Calculated properties

When Rh₃Fe₃Si₂Ge (P6̄, #174) is calculated with GGA-PBEsol, the density of states within about 0.4 eV of the Fermi level is 0.836 states/eV per atom, the spin polarisation near the Fermi level is -58.77 % and the largest spin moment on one atom is 2.566 μB. We ran GGA-PBE on Pd-site Au (Au_Pd) in NiPdSi₂ (P2₁/m, #11) (1-in-8 replacement) and found that its substitution energy is 1.34 eV. We ran GGA-PBEsol on AlNiRuTa (110) (P4mm, #99) (6.3 Å thick film) and found that its work function is 4.57 eV. When In₂PBi (112̄0) (R3m, #160) (4.4 Å thick film) is calculated with GGA-PBEsol, the calculated smallest direct gap is 1.489 eV. We ran GGA-PBEsol on the (11-20) surface of CsRbSnF6 (P3m1) (6.2 Å film) and found that its mean distance to the nearest neighbour is 2.158 Å, its distance between the film's outermost nuclei is 5.359 Å and its shortest distance between two atoms is 1.953 Å. When SnPbAg (Fmmm, #69) is calculated with MACE-MPA-0 (machine-learned potential), the shear modulus (Hill average) is 10.73 GPa, the Young's modulus (Hill average) is 29.95 GPa, the Poisson's ratio (Hill average) is 0.395, the longitudinal speed of sound in a polycrystal is 2.571 km/s, the transverse speed of sound in a polycrystal is 1.070 km/s and the elastic Debye temperature is 122.3 K. When PdK₂Cl₆ (111) (Fm3̄m, #225) (17.2 Å thick film) is calculated with HSE06@PBE, the electron affinity is 5.40 eV. When a neutral missing Si atom (v_Si) (next to 6 Ir and 3 Ti) in Ir₃Ti₃GeSi₂ (P3, #143) (27-atom supercell, elemental reference states) is calculated with PET-OMat-S (machine-learned potential), the formation energy is 1.73 eV. When WZrTe₈ (P422, #89) is calculated with GGA-PBEsol, the volume is 28.7 Å³/atom. We ran PBEsol+D3(BJ) on AlIn₂P₃ (010) (Cc, #9) (10.5 Å thick film) and found that its ionization potential is 5.34 eV. We ran PBE+D3(BJ) on Cd₂PCl (112̄0) (P3m1, #156) (8.6 Å thick film) and found that its ionization potential is 5.31 eV. We ran GGA-PBE on Bi₂Sb₂STe₅ (010) (Cm, #8) (8.5 Å thick film) (remark: doubtful: it includes the strain energy of another functional's geometry) and found that its surface energy is 0.24 J/m2.